Computed values

formula; space group; system; method; remark; result
monoclinic HfO2; -; Ru substitutional on Hf (Ru_Hf), charge +2, spin 1, about C1 symmetry, nucleus: Ru with 7 O at 1.85 to 2.13 Å, part of the defect and with the most spin; DD-PBE0 on HSE06 geometries; not checked against measurements; ¹⁰¹Ru quadrupole coupling constant CQ 104 MHz
wurtzite ZnO; P63mc; Ru on Zn's site, charge +1, spin 5/2, about C3v symmetry, nucleus: Ru with 4 O at 2.04 to 2.05 Å, part of the defect and with the most spin; HSE06; not checked against measurements; "¹⁰¹Ru quadrupole coupling constant CQ 13.8 MHz; quadrupole asymmetry parameter 0.00"